Simulation summary

Formula  Space group  System  Functional  Remark  Result  experiment
monoclinic SnSc₂SiO₇  Cm  -  HSE06+BSE  -  ground-state direct-exciton binding energy 0.794 eV; photon energy of the first optically allowed exciton resonance 5.182 eV; refractive index at 589 nm including excitonic effects 1.987  -
orthorhombic Mo₂WC₃  Amm2  -  DFT-r2SCAN  -  lattice constant a 2.824 Å; b-axis lattice constant 2.911 Å; unit cell dimension c 15.13 Å; ρ_calc 10.99 g/cm3; ⟨dNN⟩ 2.191 Å  -
trigonal GeSnS₃Te  P3m1  -  HSE06+D3(BJ)  -  V/N 22 A^3/atom  -
ilmenite-type ZnSnO3  R-3  -  DFT-r2SCAN  without LO-TO splitting  maximum zone-center phonon frequency (no LO-TO splitting) 633 cm⁻¹  -
Rb2AuI  R-3m  -  TPSS  -  calculated lowest direct bandgap 3.250 eV  -
Nb₂CSb MAX phase  -  -  DFT-HSE06  without LO-TO splitting  maximum zone-center phonon frequency (no LO-TO splitting) 617 cm⁻¹  -
La5YAu4Ag2  I4mm  -  DFT-PBEsol  -  V/N 25 A^3/atom  -
trigonal germanium ditelluride  P3₁21  -  B1WC  -  calculated energy gap 0.8 eV  GeTe2 (phase not stated): optical gap = 0.7 eV (film, crystallised by annealing at 200 C, 100 nm thick, Tauc plot)
orthorhombic AgRbCsSb  Ama2  +1.5% equibiaxial strain in (001)  DFT-r2SCAN  -  V/N 41 A^3/atom  -
tetragonal AgNiTi₂  P4/mmm  at the lattice parameters of Sc₂NiAg  DFT-PBEsol  -  magnetization M 0.3 μB/atom  -
CuBS2  I-42d  +4.5% uniaxial strain along [001], other dimensions held  PBEsol+D3  -  E(ε) − E(0) 15.43 meV/atom; uniaxial stress (tension positive) 7.824 GPa  -
rhombohedral HgNiF₆  R3̄  -  DFT-r2SCAN  -  lowest zone-centre optic mode frequency (negative when imaginary) 111.2 cm⁻¹; orientationally averaged electronic relative permittivity εr,∞ 4.175; mean long-wavelength refractive index 2.043  -